Formula & Symmetry & Functional & Result \\
\hline
C$_{22}$H$_{22}$MnN$_{8}$O$_{6}$S$_{2}$ & No. 2 & r²SCAN+rVV10 & quadrupole coupling size (S) 1.72 MHz; highest NQR line (S) 0.931 MHz \\
Bi$_{2}$InO$_{7}$Ta & No. 74 & DFT (r2SCAN) & quadrupole coupling size (Ta) 1289 MHz; highest NQR line (Ta) 276 MHz \\
Cs2MoO2S2 & C2/c & r²SCAN+rVV10 & quadrupole coupling size (Mo) 1.80 MHz; highest NQR line (Mo) 0.478 MHz; field gradient Vzz (O) -1.82 ×10²¹ V/m²; field gradient's asymmetry (O) 0.09; quadrupole coupling size (O) 1.13 MHz; highest NQR line (O) 0.337 MHz \\
lithium zinc thiophosphate & No. 82 & DFT (r2SCAN) & quadrupole coupling size (S) 31.4 MHz; highest NQR line (S) 16.1 MHz \\
NaPuO(AsO4) & C2/c & r²SCAN+U & quadrupole coupling size (As) 10.4 MHz; highest NQR line (As) 5.52 MHz \\
C19H18ClNO & P-1 & r²SCAN+rVV10 & quadrupole coupling size (N) 0.890 MHz; highest NQR line (N) 0.727 MHz; field gradient Vzz (Cl) 2.47 ×10²¹ V/m²; field gradient's asymmetry (Cl) 0.72; quadrupole coupling size (Cl) 4.87 MHz; highest NQR line (Cl) 2.64 MHz \\
C10H14Cl6Ga2S2 & C2/c & r²SCAN+rVV10 & quadrupole coupling size (S) 28.8 MHz; highest NQR line (S) 15.4 MHz \\
K2Ir(IO3)6 & R-3 & DFT (r2SCAN) & quadrupole coupling size (I) 937 MHz; highest NQR line (I) 277 MHz \\
AgBa$_{2}$MgZn$_{2}$ & No. 72 & DFT (r2SCAN) & quadrupole coupling size (Zn) 5.01 MHz; highest NQR line (Zn) 1.48 MHz \\
BaZn2In & R3m & DFT (r2SCAN) & quadrupole coupling size (In) 28.8 MHz; highest NQR line (In) 4.81 MHz \\
ScZrAg & C2/m & DFT (r2SCAN) & quadrupole coupling size (Zr) 36.5 MHz; highest NQR line (Zr) 11.0 MHz; field gradient Vzz (Ag) -3.11 ×10²¹ V/m²; field gradient's asymmetry (Ag) 0.17 \\
BBrO$_{3}$Pb$_{2}$ & No. 150 & DFT (r2SCAN) & quadrupole coupling size (Br) 6.38 MHz; highest NQR line (Br) 3.19 MHz \\